| compound | space group | system | functional | electron effective mass [mₑ] |
|---|---|---|---|---|
| ordered Cd0.5Zn0.5S | P-4m2, #115 | external pressure of 1 GPa | PBEsol+D3(BJ)+SOC | 0.14 |